Calculated properties

monoclinic HfO2 in No. 14, H_i–Ti_Hf; DFT (r2SCAN); metastable acceptor level (0/-) above Ev 3.53 eV; metastable double acceptor level (-/2-) above Ev 3.62 eV